Calculated properties

Cd on Ge's site in rutile GeO2 in P42/mnm (charge 0, spin 1, about D2h symmetry, nucleus: Cd with 6 O at 2.04 to 2.06 Å, part of the defect and with the most spin) was studied in DD-PBE0 on HSE06 geometries, where its net spin on the atom (in its Voronoi cell) equals 0.323 electrons.
Within PBEsol ΔSCF on r2SCAN geometries, N incorporated on the P sublattice paired with an interstitial H atom in 3C-GaP (charge -1, atom: Ga with 1 H at 1.78 Å, 1 N at 2.08 Å and 3 P at 2.41 to 2.55 Å, 1.8 Å from the defect) (remark: such values missed their lab check, which had only other elements; one k-point can split like atoms by about 0.3 eV) is found to have a core-level Ga 2p binding-energy shift (relative to the perfect crystal) of -0.40 eV.
Within r²SCAN, an O atom (neighbours Ga at 1.84 Å (which has 5 O), Ga at 2.01 Å (6 O), In at 2.14 Å (5 O), In at 2.33 Å (5 O); 2.84 Å from the defect) at an O vacancy holding one H (charge +1; as H on metal; the missing O was bonded to 4 In; nearest metals In at 2.2 Å, In at 2.4 Å, In at 2.6 Å, In at 2.7 Å and Ga at 2.9 Å) in amorphous indium gallium oxide with an atomic In:Ga ratio of 3:1 (remark: such values missed their lab check; a learned potential made the glass) is found to have a quadrupole coupling C_Q of ¹⁷O of 2.68 MHz and a field-gradient asymmetry η of 0.33.
Within LAK on r2SCAN geometries, an O atom (bonded to 3 In and 1 Ga; 3.19 Å from the defect) at an O vacancy holding one H (charge -1; as H on metal; the missing O was bonded to 1 In, 1 Ga and 1 Zn; nearest metals Zn at 1.9 Å, Ga at 1.9 Å, In at 2.2 Å, Ga at 3.2 Å and In at 3.7 Å) in amorphous multicomponent oxide with In, Ga and Zn cations in a mole ratio of 3:2:1 (remark: such values missed their lab check; a learned potential made the glass; metals trap two of the electrons, and in HSE06 such forms are almost never as stable as charge +1; the sign means little, as η is near 1) is found to have a quadrupole coupling C_Q of ¹⁷O of -3.00 MHz.
Within BEEF-vdW on rev-vdW-DF2 geometries, an ordered monolayer of the amine C4H11N (R-NH2 → RNH2*, R = butyl) on adsorbate-free TiC(100) (molecular coverage 5.36 nm⁻², 1 per periodic cell) (remark: this kind of calculation missed its lab check; such changes were mostly too negative) is found to have a change in work function on coating of -2.54 eV.
Within HSE06 ΔSCF on r2SCAN geometries, an O atom (neighbours Zn at 1.91 Å (which has 4 O), In at 2.08 Å (5 O), In at 2.15 Å (5 O); 2.53 Å from the defect) at interstitial H (charge -1; as H on metal; nearest metals In at 1.9 Å, In at 2.2 Å, Ga at 2.8 Å, Zn at 2.9 Å and In at 2.9 Å) in amorphous In-Ga-Zn oxide (In:Ga:Zn = 3:1:1) (remark: not checked against measurements; a learned potential made the glass; usually not the lowest form at this charge; without the cell's charged background, about 0.2 eV higher per unit of positive charge) is found to have a core-level O 1s binding-energy shift (relative to its element's mean in the defect-free film) of -0.70 eV.
Within r²SCAN, an O self-interstitial in C-type Y2O3 (charge 0, C1 symmetry, local vibrational mode: the only one, mainly a stretch of O-O) (remark: its lab check passed, but had no case like this) is found to have a harmonic wavenumber of 922 cm-1, a harmonic wavenumber (¹⁸O in place of ¹⁶O at the defect's O) of 902 cm-1 and a harmonic wavenumber (¹⁸O in place of ¹⁶O at an O 1.48 Å from the defect's O) of 892 cm-1.
An O atom (bonded to 2 In and 2 Zn; 3.06 Å from the defect) at interstitial H (charge -1; as a hydroxyl; nearest metals Zn at 2.2 Å, Zn at 2.4 Å, Zn at 2.5 Å, Zn at 2.5 Å and Zn at 2.6 Å) in amorphous In-Zn oxide (In:Zn = 1:2) was studied in r²SCAN (remark: such values missed their lab check; a learned potential made the glass; it may ionize in a larger cell; metals trap two of the electrons, and in HSE06 such forms are almost never as stable as charge +1; includes a lasting rearrangement of the glass), where its quadrupole coupling C_Q of ¹⁷O equals -1.95 MHz and its field-gradient asymmetry η equals 0.59.